Calculated properties

With DFT (PBE), we obtain for the (11-20) surface plane of rhombohedral GeSnSTe in R3m, no. 160 (6.3 Å thin film) an electron affinity (EA) of 4.15 eV.
Calculations on an Al-for-Sn substitution (Al_Sn) (6-fold site) in rhombohedral Co3Sn2S2 in R-3m, no. 166 (1/8 substitution) with DFT (PBEsol) yield an average DOS within approximately ±0.4 eV of the Fermi level of 0.514 states/eV per atom, a spin polarization around the Fermi energy of 13.62 %, a cell spin magnetic moment of 2.769 μ_B and a maximum atom-resolved spin moment of 0.245 μ_B.
Calculations on the (010) surface of Os2P2NCl in Pc (16.8 Å film) with RPBE yield an E_vac − E_F of 5.05 eV.
With DFT (PBE), we obtain for a neutral Al antisite on the In site (Al_In) in cubic Al3InSb4 in P-43m, no. 215 (32-atom supercell, elemental reference states) (remark: doubtful) an E_f of -0.14 eV.